At the DFT-PBEsol level, CaMgAl2O5 (calcium magnesium aluminum oxide) (Cm) shows an onset of strong absorption (10 per μm) of 5.483 eV, a reflectance at 589 nm of 9.367 %, a refractive index at 589 nm of 1.882, an extinction coefficient at 589 nm of 0.000, a refractive index at 193 nm of 2.284 and an extinction coefficient at 193 nm of 0.276.
According to DFT-HSE06, HfSn2PtS8 (P3m1) has an onset of strong absorption (10 per μm) of 2.515 eV, a reflectance at 589 nm of 28.49 %, a refractive index at 589 nm of 3.289, an extinction coefficient at 589 nm of 0.002, a refractive index at 193 nm of 2.737 and an extinction coefficient at 193 nm of 1.781.
At the HSE06+D3 level, CO2 (P42/mnm) (at 4 GPa) shows an onset of strong absorption (10 per μm) of 9.718 eV, a reflectance at 589 nm of 4.614 %, a refractive index at 589 nm of 1.547, an extinction coefficient at 589 nm of 0.000, a refractive index at 193 nm of 1.685 and an extinction coefficient at 193 nm of 0.000. Experiment gives CO2 (cubic) at ambient pressure a refractive index of 1.4 (at 589 nm, solid CO2).
According to M06-SX, Ba2CuInO3S (P4/nmm) has an onset of strong absorption (10 per μm) of 3.987 eV, a reflectance at 589 nm of 15.66 %, a refractive index at 589 nm of 2.309, an extinction coefficient at 589 nm of 0.008, a refractive index at 193 nm of 2.338 and an extinction coefficient at 193 nm of 0.693.
According to DFT-HSE06, scheelite-type SrZnF4 (+1.5% biaxial strain in the (100) plane) has an onset of strong absorption (10 per μm) of 8.395 eV, a reflectance at 589 nm of 3.147 %, a refractive index at 589 nm of 1.431, an extinction coefficient at 589 nm of 0.000, a refractive index at 193 nm of 1.519 and an extinction coefficient at 193 nm of 0.000. When unstrained SrZnF4 (I41/a) is measured, the refractive index is 1.455 (at 589 nm).
At the DFT-PBEsol level, intermetallic LiTiPtGa (F-43m) (on the lattice of LiZrPtGa) shows an onset of strong absorption (10 per μm) of 1.399 eV, a reflectance at 589 nm of 59.47 %, a refractive index at 589 nm of 2.860, an extinction coefficient at 589 nm of 3.651, a refractive index at 193 nm of 1.305 and an extinction coefficient at 193 nm of 1.992.
According to DFT-HSE06, 18R-zinc(II) sulfide (R3m) (remark: doubtful) has an onset of strong absorption (10 per μm) of 4.596 eV and an extinction coefficient at 589 nm of 0.000.
According to DFT-r2SCAN, CdGeZn2O4 (P2/m) (on the lattice of CdSnZn2O4) has an onset of strong absorption (10 per μm) of 2.495 eV, a reflectance at 589 nm of 25.07 %, a refractive index at 589 nm of 2.969, an extinction coefficient at 589 nm of 0.307, a refractive index at 193 nm of 1.761 and an extinction coefficient at 193 nm of 1.136.